Calculated properties

formula & symmetry & system & theory & remark & result \\
\hline
SrCa3O4 & R-3m & - & DFT-r2SCAN & - & clamped-ion permittivity ε∞ computed with the r2SCAN functional 3.54 \\
MoCoB (012) surface & Pnma & NSP calculation & DFT-r2SCAN & - & γ_surf 3.58 J/m^2 \\
SrP2 & P21/c & - & strained cells' stresses (r²SCAN) & - & longitudinal elastic modulus (AMSET input) 78 GPa \\
TaBSe & R-3m & - & the Boltzmann equation for a metal (r²SCAN, scaled by Ziman's formula, with PBEsol's spin-orbit correction) & - & phonon contribution to the resistivity at 77 K from Ziman's formula with the r2SCAN functional and any spin-orbit coupling (SOC) correction 6.46 uOhm cm \\
Sr3CaMn2FeO10 & I4mm & - & DFT-r2SCAN & - & G-modulus 96 GPa; elastic modulus (E) 240 GPa \\
LuFeC2 & Amm2 & - & DFT-r2SCAN & - & Ep,mid/Ep,max of the three principal plasma energies 0.76; solar absorptance of a flat surface 57 %; daylight transmittance at a film thickness of 200 nm 0.00 %; quasi-static Q_LSPR (−ε1/ε2) at 555 nm 0.00; 555 nm reflectivity 41 %; reflectance difference between polarizations at 555 nm 10 points \\
SrZn2O3 & Cmc21 & temperature: 300 & DFT-r2SCAN & - & lattice thermal conductivity along the c axis at 300 K (BTE, r2SCAN) 5.18 W/m-K \\
TlErS2 & R-3m & - & DFT-r2SCAN & 4f moments left out & net spin moment 0.00 μB/atom \\